First-principles data

ωB97M-V//ωB97X-D3(BJ) predicts that gaseous InH(OH2) (name: aquahydridoindium) has an In 5p character of the excess-electron orbital in the fragmented anion of 98 % and a spatial extent (rms radius) of the excess-electron orbital in the fragmented anion of 2.7 Å.
ωB97M-V//ωB97X-D3(BJ) gives gaseous InH2(NH3) (name: amminedihydridoindium) an In 5p character of the excess-electron orbital in the fragmented anion of 51 %, an In 5s character of the excess-electron orbital in the fragmented anion of 27 %, a H 1s character of the excess-electron orbital in the fragmented anion of 19 % and a spatial extent (rms radius) of the excess-electron orbital in the fragmented anion of 2.1 Å.
ωB97M-V//ωB97X-D3(BJ) gives gaseous InMe(NH3) (name: ammine(methyl)indium) (remark: the ion is at best metastable) an In 5p character of the excess-electron orbital in the fragmented anion of 97 % and a spatial extent (rms radius) of the excess-electron orbital in the fragmented anion of 2.9 Å.